1. ZnGe₀.₈₉₃Si₀.₁₀₇As₂ [#122], random alloy: r2SCAN meta-GGA mean first-shell distance R for Ge–As pairs 2.44 Å, mean first-shell distance R for Si–As pairs 2.38 Å
2. Pt₀.₇₅Mo₀.₂₅Se₂ [#164], random alloy: r2SCAN+rVV10 mean first-shell distance R for Pt–Se pairs 2.51 Å, mean first-shell distance R for Mo–Se pairs 2.58 Å
3. (Sc₀.₈₉₆Lu₀.₁₀₄)₂O₃ [#206], random alloy: r2SCAN meta-GGA mean first-shell distance R for Sc–O pairs 2.12 Å, mean first-shell distance R for Lu–O pairs 2.20 Å
4. Ni0.25Mg0.75WO4 [P2/c], random alloy: r2SCAN+U mean first-shell distance R for Ni–O pairs 2.07 Å, mean first-shell distance R for Mg–O pairs 2.09 Å
5. GaAs0.964N0.036 [F-43m], random alloy: r2SCAN meta-GGA mean first-shell distance R for Ga–As pairs 2.45 Å, mean first-shell distance R for Ga–N pairs 2.06 Å
6. Sc₀.₅La₀.₅Pd₃ [#221], random alloy: r2SCAN meta-GGA mean first-shell distance R for Sc–Pd pairs 2.84 Å, mean first-shell distance R for La–Pd pairs 2.94 Å
7. Cu₂Hg₀.₅Fe₀.₅GeS₄ [#121], random alloy: r2SCAN meta-GGA mean first-shell distance R for Hg–S pairs 2.55 Å, mean first-shell distance R for Fe–S pairs 2.33 Å
8. Ni₂Si₀.₆₂₅Ge₀.₃₇₅O₄ [#227], random alloy: r2SCAN+U mean first-shell distance R for Si–O pairs 1.66 Å, mean first-shell distance R for Ge–O pairs 1.77 Å
9. Zn0.625Mg0.375TiO3 [R-3], random alloy: r2SCAN meta-GGA mean first-shell distance R for Zn–O pairs 2.12 Å, mean first-shell distance R for Mg–O pairs 2.10 Å
10. Cu₃VPO₈ [#2], random alloy: r2SCAN meta-GGA mean first-shell distance R for V–O pairs 1.72 Å, mean first-shell distance R for P–O pairs 1.55 Å
11. YMgAl0.238In0.762 [P-62m], random alloy: r2SCAN meta-GGA mean first-shell distance R for Y–Al pairs 3.19 Å, mean first-shell distance R for Y–In pairs 3.22 Å, mean first-shell distance R for Mg–Al pairs 2.89 Å, mean first-shell distance R for Mg–In pairs 2.93 Å
12. Sr1.875Ca1.125SiO [Pnma], random alloy: r2SCAN+rVV10 mean first-shell distance R for Sr–O pairs 2.52 Å, mean first-shell distance R for Ca–O pairs 2.39 Å
13. SrZr₀.₃₇₅Hf₀.₆₂₅O₃ [#62], random alloy: r2SCAN meta-GGA mean first-shell distance R for Zr–O pairs 2.10 Å, mean first-shell distance R for Hf–O pairs 2.08 Å
14. Y₂Mo₁.₅Mn₀.₅O₇ [#227], random alloy: r2SCAN+U mean first-shell distance R for Mo–O pairs 2.01 Å, mean first-shell distance R for Mn–O pairs 2.03 Å
15. Zn₀.₈₇₅Mg₀.₁₂₅Al₂O₄ [#227], random alloy: r2SCAN meta-GGA mean first-shell distance R for Zn–O pairs 1.95 Å, mean first-shell distance R for Mg–O pairs 1.94 Å
16. Y2.167In3.833WO12 [R-3], random alloy: r2SCAN meta-GGA mean first-shell distance R for Y–O pairs 2.29 Å, mean first-shell distance R for In–O pairs 2.21 Å
17. Be₀.₉₆₇V₀.₀₃₃Se [#216], random alloy: r2SCAN meta-GGA mean first-shell distance R for Be–Se pairs 2.24 Å, mean first-shell distance R for V–Se pairs 2.47 Å
18. Sn₀.₉₅₂Cr₀.₀₄₈Se₂ [#164], random alloy: r2SCAN+rVV10 mean first-shell distance R for Sn–Se pairs 2.71 Å, mean first-shell distance R for Cr–Se pairs 2.57 Å
19. Cr₀.₇₅V₀.₂₅B [#63], random alloy: r2SCAN meta-GGA mean first-shell distance R for Cr–B pairs 2.19 Å, mean first-shell distance R for V–B pairs 2.21 Å
20. TeS (S content 25.3%) [#152], random alloy: r2SCAN+rVV10 average NN distance d(Te–Te) 2.83 Å, mean first-shell distance R for Te–S pairs 2.50 Å, average NN distance d(S–S) 2.07 Å
21. YMgZn₀.₄₇₆Al₀.₅₂₄ [#189], random alloy: r2SCAN meta-GGA mean first-shell distance R for Y–Zn pairs 3.12 Å, mean first-shell distance R for Y–Al pairs 3.14 Å, mean first-shell distance R for Mg–Zn pairs 2.83 Å, mean first-shell distance R for Mg–Al pairs 2.87 Å
22. Mg₀.₆₂₅Zn₀.₃₇₅SiP₂ [#122], random alloy: r2SCAN meta-GGA mean first-shell distance R for Mg–P pairs 2.51 Å, mean first-shell distance R for Zn–P pairs 2.40 Å
23. (Ca₀.₇₅Sr₀.₂₅)₂N [#166], random alloy: r2SCAN+rVV10 mean first-shell distance R for Ca–N pairs 2.42 Å, mean first-shell distance R for Sr–N pairs 2.57 Å
24. Nb0.722Ta0.278S3 [P21/m], random alloy: r2SCAN+rVV10 mean first-shell distance R for Nb–S pairs 2.55 Å, mean first-shell distance R for Ta–S pairs 2.54 Å
25. Ge₀.₉₂₉Si₀.₀₇₁O₂ [#136], random alloy: r2SCAN meta-GGA mean first-shell distance R for Ge–O pairs 1.89 Å, mean first-shell distance R for Si–O pairs 1.81 Å
26. Nb₀.₅Ta₀.₅S₃ [#11], random alloy: r2SCAN+rVV10 mean first-shell distance R for Nb–S pairs 2.55 Å, mean first-shell distance R for Ta–S pairs 2.54 Å
27. Nb3In0.25Bi0.75 [Pm-3n], random alloy: r2SCAN meta-GGA mean first-shell distance R for Nb–In pairs 2.97 Å, mean first-shell distance R for Nb–Bi pairs 3.00 Å
28. NiMn₀.₇₅Rh₀.₂₅F₆ [#148], random alloy: r2SCAN+U mean first-shell distance R for Mn–F pairs 1.82 Å, mean first-shell distance R for Rh–F pairs 1.92 Å
29. Y₀.₂₃₈Hf₀.₇₆₂NiAl [#189], random alloy: r2SCAN meta-GGA mean first-shell distance R for Y–Ni pairs 2.82 Å, mean first-shell distance R for Y–Al pairs 3.05 Å, mean first-shell distance R for Hf–Ni pairs 2.72 Å, mean first-shell distance R for Hf–Al pairs 2.98 Å
30. Sc₁.₅Ti₁.₅InN [#221], random alloy: r2SCAN meta-GGA mean first-shell distance R for Sc–N pairs 2.19 Å, mean first-shell distance R for Ti–N pairs 2.13 Å
31. YTi0.25Mn0.75O3 [Pnma], random alloy: r2SCAN+U mean first-shell distance R for Ti–O pairs 1.97 Å, mean first-shell distance R for Mn–O pairs 2.06 Å
32. CuAl₀.₇₃₃Rh₀.₂₆₇O₂ [#166], random alloy: r2SCAN meta-GGA mean first-shell distance R for Al–O pairs 1.91 Å, mean first-shell distance R for Rh–O pairs 2.04 Å